DFT results

| Formula | Symmetry | Case | Functional | Remark | Result |
|---|---|---|---|---|---|
| a-InGaZnO₄ (cooling rate 270 K/ps) | - | O atom (bonded to 2 In and 2 Zn; 3.53 Å from the defect) at interstitial H (charge -1; as a hydroxyl; nearest metals In at 2.5 Å, In at 2.5 Å, In at 2.8 Å, Zn at 2.8 Å and In at 3.0 Å) | r²SCAN | such values missed their lab check; a learned potential made the glass; metals trap two of the electrons, and in HSE06 such forms are almost never as stable as charge +1 | ¹⁷O quadrupole coupling constant (C_Q) 1.60 MHz; η_Q 0.14 |
| 2H-Se₂W | No. 194 | Er_{W} | HSE06 | a charge may not be stable; not checked against measurements; 4f levels left out | (2-/3-) CTL above the VBM 1.44 eV; (2-/3-) CTL below the CBM 0.07 eV |
| amorphous SiO₂ bearing 4.1 OH groups per square nanometer | - | Al atom (bonded to 4 O of the surface) of the adsorbed product of the step O-H* + (O)2AlCl* → (O)3Al* + HCl (earlier: AlCl3 monomer binds at O-H and loses Cl as HCl, then the grafted group loses Cl as HCl to another O-H), areal coverage of 0.69 per square nanometer | HSE06 ΔSCF on r²SCAN+rVV10 geometries | not checked against measurements; one small patch, and a learned potential made the glass; the surface is metastable, as it has a lower form; the product may have lower forms | E_B(Al 2p3/2) − E_B(Al 2p3/2 of Al bonded to 3 Cl in gas-phase AlCl₃) -1.45 eV |
| the gas-phase reaction Se(NEt2)2 → Se(NHEt)(NEt2) + C2H4 | - | - | PBE0-D3(BJ) | - | transition-state imaginary wavenumber (magnitude) 1064 cm^-1; R_TS(C-H) for bond breaking 1.716 Å; R_TS(N-C) for bond breaking 1.543 Å; N···H separation in the TS structure for the nascent bond 1.145 Å |
| short-circuited Mo(110)/Hf₀.₅Zr₀.₅O₂(001)/Mo(110) capacitor with a polar Pca2_1 film | - | 8 cation planes thick, ordered alloy, bcc Mo strained to fit the film, abrupt single-domain model, polarization counted from cubic fluorite, polarized from bottom to top, with one O vacancy between cation planes 5 and 6 from the bottom, on a site that is fourfold in the bulk, one per 79 Å², neutral cell, planes counted from the interface that the polarization points away from | r²SCAN+rVV10 | not checked against measurements | g(E_F) for cation layer 1 0.097 per eV per cation; g(E_F) for cation layer 2 0.0057 per eV per cation; g(E_F) for cation layer 3 0.00032 per eV per cation; g(E_F) for cation layer 4 9.4e-05 per eV per cation; g(E_F) for cation layer 5 0.0013 per eV per cation; g(E_F) for cation layer 6 0.0016 per eV per cation |
| regular Al-Sn bond near the interface of amorphous Al2O3 on SnO(001) | - | 0.7 Å into the SnO from interface 1, total charge 0, reaction: Al-Sn + H2O → Al-OH + H-Sn | HSE06+D3(BJ) | one path at one site in one model; an end point may not be fully relaxed; not checked against measurements | reverse barrier 1.42 eV |
| wurtzite GaN alloyed with Dy at 4.17% of the cation sites | - | σ = 0, monodomain, single SQS configuration, Ga₄₆Dy₂N₄₈ | HSE06 | not checked against measurements | C11 345 GPa; C12 132 GPa; C13 103 GPa; C33 367 GPa; C44 94 GPa |
| HfSi | No. 62 | (100) surface, outer planes as cut: Hf/Hf/Si/Si at depths of 0.0/1.0/1.9/2.5 Å, axes: 6.9 × 3.8 × 5.2 Å | r²SCAN+rVV10//rev-vdW-DF2 | not checked against measurements | surface energy σ (at mid-range chemical potentials) 3.5 J m-2 |
| Al₂O₃/Al₀.₂₅Ga₀.₇₅N(0001) | - | Al atom (bonded to 1 F at 1.69 Å, 2 O at 1.74 to 1.81 Å and 1 N at 1.82 Å; bonded to the added F; 0.7 Å into the amorphous Al2O3 from the interface at the N face (000-1) of Al0.25Ga0.75N) at an O vacancy with added 2 F (charge 0; 1.2 Å into the amorphous Al2O3 from the interface at the N face (000-1) of Al0.25Ga0.75N) in a stack | HSE06 ΔSCF | atoms' shifts narrowly missed their lab check; one small model of the interface; the glass has partly ordered; the frozen core made Al's shifts 12% off in test molecules; includes this model's interface dipole | Al 2p binding energy shift referenced to the average in the interior of defect-free Al₀.₂₅Ga₀.₇₅N 1.42 eV |
| hexagonal GaN | - | Na_{Ga}, charge -1, spin 1/2, about Cs symmetry, nucleus: Ga with 4 N at 1.94 to 1.95 Å, 3.43 Å from the atom with the most spin | PBEsol on HSE06 geometries | - | ⁶⁹Ga nuclear quadrupole coupling eQV_zz/h 1.90 MHz; spin density integrated over the atom's Voronoi cell -0.001 electrons |
| a-In–Ga–Zn–O with cation ratio In:Ga:Zn = 2:1:1 | - | Zn atom (bonded to 3 O; to 4 O without the defect; 3.50 Å from the defect) at an O vacancy holding one H (charge -1; as H on metal; the missing O was bonded to 2 In and 1 Ga; nearest metals Ga at 1.5 Å, In at 1.7 Å, In at 2.3 Å, Ga at 3.8 Å and In at 3.9 Å) | r²SCAN | not checked against measurements; a learned potential made the glass; metals trap two of the electrons, and in HSE06 such forms are almost never as stable as charge +1; without the cell's charged background, about 0.2 eV higher per unit of positive charge; with the core hole its sign may differ | Zn 1s binding energy shift in the initial-state approximation, relative to the Zn mean in the pristine film 0.43 eV; Zn 1s binding energy shift without final-state effects, relative to the same atom in the absence of the defect 0.30 eV |
| SrTiO₃ (perovskite, 4 f.u.) with 1 Zn-for-Ti and 2 Nb-for-Ti substitutions | - | most stable of the configurations tested, unstressed, P1 space group | r²SCAN+rVV10 | not checked against measurements | fractional contribution of oxygen to the valence band edge 0.71; fractional contribution of zinc to the valence band edge 0.25; proportion of the conduction band edge derived from titanium states 0.52; proportion of the conduction band edge derived from niobium states 0.36; proportion of the conduction band edge derived from oxygen states 0.10 |
| dissociation of WSF into WF and S in the gas phase | - | - | CCSD(T)//ωB97X-D3(BJ) | not checked against measurements | bond dissociation energy D_0 5.69 eV |
| [Pt(C₃H₄N₂)(H₂O)₃]2+ (solvent: water) | - | square planar, singlet, ligand bound by 1 ring N, protonated at ring N; ligand, in any protonation state: imidazole | ωB97M-V/SMD//B3LYP-D4 with no outer waters | - | WBI(Pt–N_ring) 0.53; smallest Wiberg bond order among the Pt–OH2 bonds 0.30; highest Wiberg bond index (WBI) between Pt and a coordinated water molecule 0.37 |
| amorphous HfO₂ surface bearing 6.7 OH groups per nm² | - | inhibitor layer of acetylacetone (enol) (bound by Hacac + OH* → C5H7O2* + H2O), cell footprint 1.19 nm² | rev-vdW-DF2//r²SCAN+rVV10 | r2SCAN+rVV10 missed its lab check on layers' densities and losses; one patch of a glass that a learned potential made | reaction energy per additional molecule on increasing the coverage from 0 to 0.8 nm⁻² -0.59 eV; reaction energy per additional molecule on increasing the coverage from 0.8 to 1.7 nm⁻² -0.43 eV; reaction energy per additional molecule on increasing the coverage from 1.7 to 2.5 nm⁻² -0.48 eV; reaction energy per additional molecule on increasing the coverage from 2.5 to 3.3 nm⁻² -0.13 eV; reaction energy per additional molecule on increasing the coverage from 3.3 to 4.2 nm⁻² 0.74 eV |
| single Cu adatom atop a coherently strained Ni monolayer on Cu(111) | - | - | transition-state theory on RPBE with PBEsol's prefactor | not checked against measurements; the added element's arrangement is assumed; only a scale, as the barrier is under 3 kT | jump rate per path along the easiest diffusion direction at 25 °C 2.4e+11 s⁻¹; jump rate per path along the easiest diffusion direction at 100 °C 3.7e+11 s⁻¹; jump rate per path along the easiest diffusion direction at 250 °C 6.1e+11 s⁻¹; jump rate per path along the easiest diffusion direction at 400 °C 8e+11 s⁻¹ |
| reaction Ti(N(CH3)2)Cl* → TiCl* + N(CH3)2* on Al-terminated Al3Ti(110) | - | - | r²SCAN+rVV10//rev-vdW-DF2 | the same calculation in rev-vdW-DF2 missed its lab check; may include the slab's own magnetism; the program warned about an electronic state | forward activation barrier from the adsorbed reactant 0.95 eV |
| ZrO₂ in the polar orthorhombic Pca2₁ phase with Sr on 6.25% of the cation sublattice, layered by filling adjacent cation planes ⊥ b in turn, and charge-compensating vacancies on 3.12% of O sites | - | mechanically free Zr₃₀Sr₂O₆₂ cell, single-domain switching by way of Pbcm, oxygen traversing the cation layers | r²SCAN+rVV10 | this method missed its lab check; real films switch at far lower fields | intrinsic coercive field from max. dE/dP along the path, forward switching 17.6 MV/cm; theoretical intrinsic coercivity from the steepest slope of the polarization-reversal path, backward 17.6 MV/cm |
| B₁₂Zr | No. 225 | - | rev-vdW-DF2 | not checked against measurements | Δ_fH at T = 298 K within the harmonic approximation -0.235 eV per atom |
| gaseous RuCp(dmpd)⁺ | - | doublet, cation of: (cyclopentadienyl)(2,4-dimethylpentadienyl)ruthenium | ωB97X-D3(BJ) | - | min. Ru-C distance (centre to ligand) 2.175 Å; max. central atom-ligand distance d(Ru-C) 2.243 Å; Cp-Ru-dmpd angle 164 degrees |
| a-In–Ga–Zn–O with cation ratio In:Ga:Zn = 1:3:2 | - | O atom (bonded to 1 In and 2 Ga at 1.84 to 2.35 Å), quenched structure 7, no defects | r²SCAN | such values missed their lab check; a learned potential made the glass | ¹⁷O quadrupole coupling constant (C_Q) 5.96 MHz; η_Q 0.32 |
| the aqueous cleavage of the Si-N bond of Si(NHSiH3)2F-NHSiH3 (a cluster model of silicon nitride) by OH⁻ | - | 3 further explicit waters, etchant at 1 mol/L, associative path | r²SCAN-D4/SMD//B3LYP-D4 | this method missed its lab check | G_rel of the reactant complex (RC) at 25 °C, with the infinitely separated reactants set to zero 25.2 kJ/mol; Gibbs free energy of the first transition state (Si-O bond formation and H transfer) relative to the separated reactants at 25 °C 46.4 kJ/mol; Gibbs free energy of the first intermediate (adduct) relative to the separated reactants at 25 °C -16.5 kJ/mol; second-intermediate free energy referenced to the free reactants (adduct, 25 °C) 12.1 kJ/mol; ΔG(TS3, Si–N cleavage + H transfer) vs. separated reactants at 25 °C 10.4 kJ/mol; ΔG_PC relative to isolated reactants (T = 25 °C) -39.0 kJ/mol |
| zinc blende InP | No. 216 | Ir_{In} | G0W0@r²SCAN + r²SCAN+rVV10 relaxation energies | spin-orbit coupling matters here, and is left out; less sure for a partly filled d or f shell; not converged with the cell's size; not checked against measurements | (2+/+) CTL above the VBM 0.34 eV; (+/0) CTL above the VBM 0.88 eV; (0/-) CTL above the VBM 1.12 eV |
| gaseous In(CF3)3 | - | name: tris(trifluoromethyl)indium | ωB97M-V//ωB97X-D3(BJ) | - | In 5p contribution to the orbital occupied by the extra electron at the optimized anion geometry 47 %; In 5s contribution to the orbital occupied by the extra electron at the optimized anion geometry 26 %; C 2p contribution to the orbital occupied by the extra electron at the optimized anion geometry 7 %; F 2p contribution to the orbital occupied by the extra electron at the optimized anion geometry 6 %; C 2s contribution to the orbital occupied by the extra electron at the optimized anion geometry 5 %; portion of the geometry-optimised anion's extra-electron orbital falling outside the shells occupied in the free atoms 8 % |
| gaseous POF3 | - | name: phosphoryl fluoride | ωB97M-V//ωB97X-D3(BJ) | not checked against measurements | IE_v 13.32 eV; adiabatic ionisation energy 12.39 eV; adiabatic EA 0.14 eV; vertical detachment energy of the anion 3.17 eV |
| Ge-H hydrolysis of Ge(GeH₃)(OH)₂-H by H2O (Ge cluster model, aqueous) | - | model with 3 extra explicit waters, reacting associatively in pure water | r²SCAN-D4/SMD//B3LYP-D4 | this method missed its lab check; the change with temperature is unreliable; ωB97M-V's barriers for Ge and SiGe are far above those from measured etch rates | log10 of the Eyring rate constant per bond (s⁻¹) in pure water at 80 °C -5.9; log10 of the Eyring rate constant per bond (s⁻¹) in pure water at 160 °C -4.1 |
| bare W(110) | - | reaction Hf(NEtMe)4 → Hf(NEtMe)3* + NEtMe* (Hf(NEtMe)4 = tetrakis(ethylmethylamido)hafnium) at a full inhibitor layer of butanethiol (bound by BuSH → C4H9* + S* + ½ H2; 2.7 per nm²), 1.48 nm² cell | rev-vdW-DF2//r²SCAN+rVV10 | not checked against measurements; the inhibitors move aside, over an unknown barrier | transition-state energy relative to the separated reactants 1.38 eV; ΔE‡ shift of the TS level by the inhibitor (inhibited − uninhibited, best site on each) 4.09 eV; final-state energy with products adsorbed, relative to reactants at infinite separation 0.96 eV |
| gas-phase reaction PH2(CF3) → PH2 + CF3 | - | - | a collision-limit estimate on CCSD(T)//PBE0-D3(BJ) | not checked against measurements | log₁₀ of the upper-bound high-pressure-limit rate coefficient in s⁻¹ at 200 °C -14.6; log₁₀ of the upper-bound high-pressure-limit rate coefficient in s⁻¹ at 300 °C -8.8; log₁₀ of the upper-bound high-pressure-limit rate coefficient in s⁻¹ at 400 °C -4.8 |
| alpha-Al₂O₃ | - | Os_{Al}, net magnetization 1 μB (q = -2), 0 μB (q = -3) | HISS | one charge is never the lowest (negative U); this method missed its lab check | (2-/3-) CTL above the VBM 8.00 eV; (2-/3-) CTL below the CBM 1.45 eV |
| t-phase HfO₂ (space group P42/nmc) with 25 cation% Ce | - | relaxed lattice parameters and positions (zero stress), one Hf₂₄Ce₈O₆₄ SQS, no configurational averaging | PBEsol | not checked against measurements; the tetragonal cell is distorted, and is tetragonal only on average; the cell is held, and may deform if free | mean electronic dielectric constant 5.89 |
| amorphous In-Zn oxide (In:Zn = 1:2) | - | In atom (neighbours O at 2.14, 2.17, 2.25, 2.27 and 2.64 Å; nearest metal Zn at 2.84 Å; 1.81 Å from the defect) with the most spin in its sphere at an O vacancy (charge +1; the missing O was bonded to 2 In and 1 Zn; nearest metals Zn at 1.7 Å, In at 1.8 Å, In at 2.3 Å, In at 3.3 Å and Zn at 3.6 Å) | HSE06 on r²SCAN geometries | not checked against measurements; a learned potential made the glass; this method's Ga and In couplings were 30 to 70% too small in two measured radicals; the isotropic part lacks core polarization; this form is never the stable one in HSE06 | isotropic part of the ¹¹⁵In hyperfine tensor 2412 MHz; ¹¹⁵In A-tensor principal value (smallest by absolute value) 2331 MHz; principal value of A(¹¹⁵In) with the second-largest magnitude 2336 MHz; principal hyperfine parameter A_ii of ¹¹⁵In (largest in magnitude) 2571 MHz |
| CH₃OH + F → CH₃O + HF reaction with all species adsorbed on Mo(110) | - | - | harmonic transition-state theory on RPBE//rev-vdW-DF2 | - | log10 of the backward rate constant in site⁻¹ s⁻¹ at 300 °C and unit coverages 9.5 |